Calculated properties

[HSE06 on r²SCAN geometries] amorphous InGaZnO4 of low density (4.75 g/cm³), In atom (bonded to 5 O; 3.10 Å from the defect) at interstitial H (charge -1; as H on metal; nearest metals Ga at 1.6 Å, In at 2.9 Å, Zn at 2.9 Å, In at 3.1 Å and Zn at 3.1 Å) (remark: such values missed their lab check, which had only other elements; a learned potential made the glass; the structure isn't a minimum in HSE06; usually not the lowest form at this charge; includes a lasting rearrangement of the glass): C_Q(¹¹⁵In) = 217 MHz